First-principles data

BiSb3Te6 [R3m] by r2SCAN+rVV10 → distance to the convex hull 0.0 meV/atom, cohesive energy (E_coh) 2.76 eV/atom, crystal density 6.66 g cm⁻³, formation energy per atom including spin-orbit coupling -0.140 eV/atom
ZnV2O6 [Pbcn] by r2SCAN meta-GGA → distance to the convex hull 11 meV/atom, cohesive energy (E_coh) 5.42 eV/atom, crystal density 4.84 g cm⁻³ [experiment: ZnV2O6 (C2): density 4350 kg/m³]
VF4 [Pmna] by r2SCAN+U+rVV10 → distance to the convex hull 11 meV/atom, crystal density 3.48 g cm⁻³ [experiment: VF4 (hexagonal): density 3150 kg/m³, or 3.15 g/cm³]
WO3 (tungsten(VI) oxide) [Pm-3m, No. 221] by r2SCAN meta-GGA → distance to the convex hull 45 meV/atom, cohesive energy (E_coh) 6.39 eV/atom, crystal density 7.04 g cm⁻³, formation energy per atom including spin-orbit coupling -2.253 eV/atom [experiment: formation enthalpy -843 kJ/mol, or -2.18 eV/atom (ReO3 type); WO3 (P21/c): cohesive energy 2439.8 kJ/mol (atomisation enthalpy at 298 K), density 7.16 g/cm³ (specific gravity)]